{"compound": "CH2CHCCH2 adsorbed on the Rh(211) surface", "method": "rev-vdW-DF2", "shortest C–Rh bond length between adsorbate and surface [Å]": 2.08, "d_max(C-H) within the adsorbate [Å]": 1.11, "max. C-C bond length (adsorbate) [Å]": 1.48}
{"compound": "rutile SnO2", "space_group": "P42/mnm", "system": "Ga on Sn's site, in its lowest form at each charge", "method": "HSE06", "remark": "the supercell may bias an open shell's anisotropy; not checked against measurements", "formation energy change ΔE_form at the VBM for defect charge +1 and a -1.5% hydrostatic change in cell volume [meV]": -35, "formation energy change ΔE_form at the VBM for defect charge +1 and a +1.5% hydrostatic change in cell volume [meV]": 27, "formation energy at -2% (001) biaxial strain relative to the unstrained crystal, charge state +1, Fermi level at the valence band maximum [meV]": -48, "formation energy at +2% (001) biaxial strain relative to the unstrained crystal, charge state +1, Fermi level at the valence band maximum [meV]": -9, "strain-induced shift in formation energy for charge state q = +1 with EF at the valence band maximum, uniaxial stress along [100], ε = -1% [meV]": -7, "strain-induced shift in formation energy for charge state q = +1 with EF at the valence band maximum, uniaxial stress along [100], ε = +1% [meV]": -1}
{"compound": "β-Si3N4 (0001) with surface densities of 6.0 nm⁻² for NH2 and 6.0 nm⁻² for NH", "system": "N atom (in F5H5HfN3W; bonded to W and Hf; accepting an H bond from N) of the adsorbed product of the step Hf-N-H* + WF6 → Hf-N-WF5* + HF (earlier: HfCl4 binds at N-H and loses Cl as HCl, then NH3 replaces the grafted group's Cl with NH2, releasing HCl (three times)), coverage 0.67 per nm²", "method": "PBEsol ΔSCF on r2SCAN+rVV10 geometries", "remark": "its lab check passed, but had no case like this; the product may have lower forms", "binding energy Eb of the nitrogen 1s level with respect to the vacuum level of the surface without adsorbates (calibrated to one measured line) [eV]": 400.59, "binding energy offset of the nitrogen 1s photoemission peak from the substrate's own peak [eV]": 0.04}
{"compound": "layered hexagonal ZnO alloyed with Mg (33.3% of the cation sublattice), flat layers imposed", "system": "clamped to the wurtzite phase's (0001) plane at +1% biaxial strain, one quasi-random Zn32Mg16O48 cell", "method": "HSE06 on r2SCAN+rVV10 geometries", "remark": "not checked against measurements", "energy relative to the wurtzite film [meV per formula unit]": 184.0}
{"compound": "AlMe2Cl adsorbed on GaN(0001), with H on three in four of the top Ga atoms", "system": "coverage 0.95 per nm², intact", "method": "rev-vdW-DF2//r2SCAN+rVV10", "remark": "not checked against measurements; the slab has an unscreened polarization field; a bond of the surface opens", "ΔE_ads relative to ½ [Al(CH3)2Cl]2(g) [eV]": -0.91}
{"compound": "amorphous Al2O3 with 7.2 OH per nm²", "system": "reaction OH* + AcOH → OAc* + H2O (AcOH = acetic acid), 1.11 nm² cell, gas at 10 Pa", "method": "transition-state theory on rev-vdW-DF2//r2SCAN+rVV10", "remark": "this method missed its lab check on sticking probabilities; one patch of a glass that a learned potential made; the slab has a lower form; with estimated vibrations", "log10 of the back-reaction rate constant in s⁻¹ at 250 °C": 11.9, "log10 of the reactive sticking coefficient at 250 °C": 0.0}
{"compound": "gaseous aminotrimethylsilane (SiMe3(NH2))", "system": "Si atom (bonded to N and 3 C), isolated molecule", "method": "HSE06 ΔSCF on r2SCAN+rVV10 geometries", "EB(Si 2p3/2) (E_vac = 0, calibrated to one experimental line) [eV]": 106.06, "Si 2p3/2 core-level shift with respect to Si bound to 4 H atoms in gaseous SiH4 [eV]": -1.04}
{"compound": "amorphous InGaZnO_x (In/Ga/Zn molar ratio 2/1/1)", "system": "O atom (bonded to 4 In; 3.69 Å from the defect) at an O vacancy (charge 0; the missing O was bonded to 4 In; nearest metals In at 1.9 Å, In at 2.2 Å, In at 2.6 Å, In at 2.7 Å and Zn at 3.2 Å)", "method": "HSE06 on r2SCAN geometries", "remark": "such values missed their lab check; a learned potential made the glass", "electric quadrupole coupling constant C_Q of the O-17 nucleus [MHz]": -1.46}
{"compound": "octafluorocyclobutane adsorbed on Si0.5Ge0.5(100)-(2×1), with one Cl on each dimer atom", "system": "coverage 0.82 per nm², intact", "method": "r2SCAN+rVV10", "remark": "not checked against measurements; one random arrangement of the alloy", "Ead (negative values indicate attraction to the surface) [eV]": -0.26}
{"compound": "AlH(CH3)F* → Al(CH3)F* + H* step on the Al-terminated γ-TiAl(110) slab", "method": "r2SCAN+rVV10//rev-vdW-DF2", "remark": "this method puts whole depositions too far uphill; the slab's lower magnetic state isn't used", "energy change of the surface reaction, each species adsorbed on its own [eV]": -0.52}
{"compound": "CH3CCCCH adsorbed on the Mo(110) surface", "method": "r2SCAN+rVV10//rev-vdW-DF2", "remark": "the same calculation in rev-vdW-DF2 missed its lab check", "adsorption energy, with more negative values meaning stronger binding [eV]": -6.14, "formation energy ΔEf with respect to gaseous CH4 and H2 [eV]": 3.94}
{"compound": "ion-pair dissociation of gaseous Zn(OSiH3) into Zn⁺ and SiH3O⁻ by electron impact", "method": "r2SCAN-D4//ωB97X-D3(BJ)", "remark": "not checked against measurements", "thermodynamic threshold energy at 0 K [eV]": 8.45}
{"compound": "hydroxylated monoclinic HfO2(001) surface bearing 7.6 bridging OH/nm², after 7.6 OH/nm² were substituted by Cl", "system": "1.05 nm² cell", "method": "r2SCAN+rVV10", "remark": "from a provisional projection", "ICOHP(Cl-Hf), mean for added Cl bonded to 2 Hf [eV]": -3.32, "ICOBI_avg (Cl–Hf) for added Cl with 2 Cl–Hf bonds": 0.50}
{"compound": "4H-SiC", "space_group": "P63mc", "system": "vacancy on Si's site, 4H polytype, hexagonal (h) Si site, charge +2, no free-carrier scattering, 1e20 defects/cm³, 300 K, relaxation-time approximation", "method": "r2SCAN + T-matrix and Boltzmann transport", "remark": "this method missed its lab check on dopants that give free carriers; the defect's scattering is probably a little low; the change in the bonds probably reaches beyond the atoms calculated; a lower structure may have been missed; this charge state may not be the stable one; sensitive to a small gap between the defect's levels", "vibrational frequency below which modes carry 50% of the phonon heat flux [THz]": 2.4, "phonon mean free path at 50% cumulative thermal conductivity [nm]": 1700}
{"compound": "gas-phase dissociative ionization e⁻ + ZnMe(OtBu) → Zn(OtBu) + CH3⁺ + 2 e⁻", "method": "PBE0-D3(BJ)//ωB97X-D3(BJ)", "remark": "not checked against measurements", "thermodynamic threshold energy at 0 K [eV]": 13.11}
{"compound": "amorphous InGaZnO_x (In/Ga/Zn molar ratio 1/3/2)", "system": "O atom (bonded to 1 In and 2 Ga at 1.88 to 2.17 Å), defect-free, quenched sample 3", "method": "LAK on r2SCAN geometries", "remark": "such values missed their lab check; a learned potential made the glass", "electric quadrupole coupling constant C_Q of the O-17 nucleus [MHz]": 2.94}
{"compound": "Si(100)-(2×1):Cl with one Cl on each dimer atom", "system": "etch step (*Si)SiCl3 + Cl(g) → *Si• + SiCl4(g) (Cl• breaking the last Si-Si back bond; once the site has reacted with 2 Cl2), 1.18 nm² cell", "method": "r2SCAN+rVV10", "remark": "not checked against measurements; includes the strain of a crowded layer; without the halogen atom's spin-orbit coupling", "initial-state adsorption energy E_ads (negative values indicate binding) [eV]": -0.38, "reaction energy from the separated reactants to the separated products [eV]": -4.49}
{"compound": "gas-phase dissociative ionization e⁻ + CoCp(NH3) → Co(NH3) + Cp⁺ + 2 e⁻", "method": "r2SCAN-D4//ωB97X-D3(BJ)", "remark": "not checked against measurements; a ground state's spin is unsure", "thermodynamic threshold energy at 0 K [eV]": 11.72}
{"compound": "an adlayer of tmeda on Co/Si-terminated CoSi(100)", "system": "1.17 nm² cell, tmeda: tetramethylethylenediamine", "method": "optB88-vdW//rev-vdW-DF2", "remark": "not checked against measurements", "average adsorption energy per adsorbate at a coverage of 0.9 nm⁻² (negative if bound) [eV]": -2.11, "average adsorption energy per adsorbate at a coverage of 1.7 nm⁻² (negative if bound) [eV]": -1.73, "average adsorption energy per adsorbate at a coverage of 2.6 nm⁻² (negative if bound) [eV]": -1.37}
{"compound": "appearance of F⁺ from gaseous TiF3(NH3) under electron impact (co-products: TiF2(NH3) + 2 e⁻)", "method": "B2GP-PLYP-D3(BJ)//ωB97X-D3(BJ)", "remark": "not checked against measurements", "thermodynamic threshold energy at 0 K [eV]": 23.51}
{"compound": "appearance of Br⁺ from gaseous SiFBr2 under electron impact (co-products: SiFBr + 2 e⁻)", "method": "B2GP-PLYP-D3(BJ)//ωB97X-D3(BJ)", "remark": "not checked against measurements", "thermodynamic threshold energy at 0 K [eV]": 13.77}
{"compound": "isolated system of one neutral carbon atom and one neutral potassium atom", "system": "lowest electronic state found, relative to the separate atoms", "method": "scalar-relativistic r2SCAN", "remark": "not checked against measurements", "pair potential V(r) at r = 0.35 Å [eV]": 790.4, "pair potential V(r) at r = 0.4 Å [eV]": 569.4, "pair potential V(r) at r = 0.45 Å [eV]": 425.5, "pair potential V(r) at r = 0.5 Å [eV]": 327.9, "pair potential V(r) at r = 0.6 Å [eV]": 203.2, "pair potential V(r) at r = 0.7 Å [eV]": 122.8}
{"compound": "Y-doped, O-deficient Pca2_1 HfO2 with Y on 6.25% of cation sites and O vacancies on 1.56% (charge-compensating) plus 3.12% (uncompensated) of the O sites", "system": "stress-free, one quasi-random Hf30Y2O61 cell", "method": "r2SCAN+rVV10", "remark": "an electronic state is unsure", "mean BEC of Y [e]": 4.11, "mean BEC of Hf [e]": 5.08, "mean BEC of O [e]": -2.63}
{"compound": "vacant O site in amorphous In–Ga oxide (In:Ga = 2:1)", "system": "mean over O sites bonded to 1 In + 2 Ga", "method": "r2SCAN", "remark": "a learned potential made the glass; not checked against measurements", "relative site energy versus the average O site (q = +2) [eV]": -0.02}
{"compound": "MgO", "space_group": "Fm-3m", "system": "Zn migration by the interstitial mechanism, path: the lowest for long-range travel, charge +2", "method": "r2SCAN", "remark": "not checked against measurements", "diffusion barrier at -1.5% volume change under isotropic (hydrostatic) strain [eV]": 0.847, "diffusion barrier at +1.5% volume change under isotropic (hydrostatic) strain [eV]": 0.829, "Em at -2% biaxial (001) in-plane strain, most favourable orientation [eV]": 0.702, "Em at +2% biaxial (001) in-plane strain, most favourable orientation [eV]": 0.494, "lowest migration barrier over all orientations with uniaxial stress along [110] giving -1% strain [eV]": 0.789, "lowest migration barrier over all orientations with uniaxial stress along [110] giving +1% strain [eV]": 0.699}
{"compound": "clean TiN (100) facet", "system": "tricarbonyl(trimethylenemethane)ruthenium adsorbed on a full inhibitor layer of trichloro(propyl)silane (bound by Si(nPr)Cl3 → SiC3H7Cl2* + Cl*; 1.7 per nm²), less one molecule per cell,, 1.78 nm² cell", "method": "transition-state theory on r2SCAN+rVV10", "remark": "not checked against measurements; its electronic state is in doubt; with estimated vibrations", "Arrhenius desorption activation energy of the intact molecule at 250 °C [eV]": 1.29, "log10 A (s⁻¹), molecular desorption, 250 °C": 19.3, "lg(k_des/s⁻¹), molecular desorption, T = 150 °C": 4.0, "lg(k_des/s⁻¹), molecular desorption, T = 250 °C": 6.9, "lg(k_des/s⁻¹), molecular desorption, T = 350 °C": 8.9}
{"compound": "the gas-phase dissociation ZnMe2(PMe3) → ZnMe(PMe3) + CH3", "method": "ωB97M-V//ωB97X-D3(BJ)", "remark": "not checked against measurements", "bond dissociation energy at 0 K [eV]": 3.16}
{"compound": "isolated system of one neutral gallium atom and one neutral hafnium atom", "system": "lowest electronic state found, head-on collision, by centre-of-mass energy", "method": "scalar-relativistic r2SCAN", "remark": "not checked against measurements; lacks spin-orbit coupling, which matters here", "classical turning point at 1 eV [Å]": 1.992, "classical turning point at 3 eV [Å]": 1.858, "classical turning point at 10 eV [Å]": 1.630, "classical turning point at 30 eV [Å]": 1.384, "classical turning point at 100 eV [Å]": 1.111}
{"compound": "aqueous-phase HBr attack that cleaves the Al–O bond of the Al-silicate model cluster Al(OH)2(H2O)-OSi(OH)3", "system": "3 further explicit waters, etchant at 1 mol/L, its parts already together, a path on which the metal first binds the new group", "method": "ωB97M-V/C-PCM//B3LYP-D4", "remark": "this method missed its lab check; includes the metal's uptake of water; the metal may hold too few waters; forms with a further bridge, which can be much lower, were left out", "relative Gibbs energy of the pre-reactive complex (25 °C, separated reactants as zero) [kJ/mol]": -34.9, "Gibbs free energy of the first transition state (Al-Br bond formation and 3 H transfers) relative to the separated reactants at 25 °C [kJ/mol]": 1.1, "ΔG of the intermediate vs. separated reactants (bond intact, new ligand other than H2O on the metal, 25 °C) [kJ/mol]": 2.3, "free energy of the second transition state (Al–O bond breaking) relative to the isolated reactants at 25 °C [kJ/mol]": 15.7, "Gibbs energy ΔG of the post-reactive complex relative to the reactants at infinite separation (25 °C) [kJ/mol]": 3.6}
{"compound": "TiI2* → TiI* + I* on the Si-terminated C54-TiSi2(111) surface", "method": "harmonic transition-state theory on r2SCAN+rVV10//rev-vdW-DF2", "remark": "the same calculation in rev-vdW-DF2 missed its lab check on barriers", "lg(k_fwd/s⁻¹) at 200 °C": 9.4, "lg(k_fwd/s⁻¹) at 300 °C": 9.9, "lg(k_fwd/s⁻¹) at 400 °C": 10.2, "300 °C reverse rate constant per site at unit coverages, log10(k/s⁻¹)": 11.4}
{"compound": "Sc-substituted wurtzite AlN (25% cation-site substitution)", "system": "(0001) film at +1% biaxial strain, one quasi-random Al36Sc12N48 cell", "method": "r2SCAN+rVV10", "volume/cation [Å3]": 22.64, "c/a ratio": 1.520, "average internal structural parameter u": 0.3960, "in-plane film stress, averaged over the two in-plane directions (tensile > 0) [GPa]": 3.3}
{"compound": "amorphous SiO2 with 4.1 OH per nm²", "system": "reaction [CHO2]* + Ru(tmm)(CO)3 → [CHO2]Ru(tmm)(CO)2* + CO (Ru(tmm)(CO)3 = tricarbonyl(trimethylenemethane)ruthenium) at a full inhibitor layer of HCOOH (bound by HCOOH + OH* → CHO2* + H2O; 4.1 per nm²), less one molecule per cell,, 1.45 nm² cell", "method": "rev-vdW-DF2//r2SCAN+rVV10", "remark": "not checked against measurements; an unconfirmed saddle; one patch of a glass that a learned potential made; the slab has a lower form", "saddle-point energy relative to the isolated reactants [eV]": 1.27, "surface reaction barrier starting from the adsorbed state [eV]": 1.73}